When intermetallic BaPtAl (P2$_1$3) is calculated with r2SCAN, the average volume per atom is 27.3 Å3/atom.

We ran r2SCAN+rVV10 on BaY6ThON7 (P4/mmm) and found that its average volume per atom is 15.8 Å3/atom.

We ran r2SCAN on the scandium titanium nitride Sc$_2$Ti$_2$N$_3$ (R$\bar{3}$m) and found that its average volume per atom is 11.8 Å3/atom.

When Pt5In3 (Cmmm) is calculated with r2SCAN, the average volume per atom is 16.9 Å3/atom.